Simulation summary

At the r²SCAN level, Mg2Pt4ZnSi3 (P-4m2) shows a resistivity times mean free path along worst axis of 20.4 ×10⁻¹⁶ Ω m².